How well do first-principles methods describe PuBr3-type NpBr3?

Density. Calculations give 6.64 g/cm³ with r²SCAN+rVV10. Measurements give 6.62 g/cm³ (β, PuBr3 type).